crystal	space group	method	bulk modulus [GPa]
ZnAuPdTi	#216	r2SCAN meta-GGA	160
Ca2Ag3In2	C2/m	r2SCAN meta-GGA	52
PtPd6Mg	#225	r2SCAN meta-GGA	179
InScZnTe3	#63	r2SCAN+rVV10	30
Ir3RuY4	#123	r2SCAN meta-GGA	135
Ba2ZnB2O6	#12	r2SCAN meta-GGA	84
Zn3Fe5	#65	r2SCAN meta-GGA	144
SnZnRu2Sc4	#166	r2SCAN meta-GGA	118
Mg6PtAg2	P-3m1	r2SCAN meta-GGA	61
Al3LaCaO7	#4	r2SCAN meta-GGA	119
Mo5Nb4Ti	#123	r2SCAN meta-GGA	214
Sc5ZnS8	#216	r2SCAN meta-GGA	81
ZnRhCoGe	#216	r2SCAN meta-GGA	185
RuCa6O8	#225	r2SCAN meta-GGA	113
FeOF (iron oxyfluoride)	#31	r2SCAN+U	153
Hf2AsP	P63/mmc	r2SCAN meta-GGA	145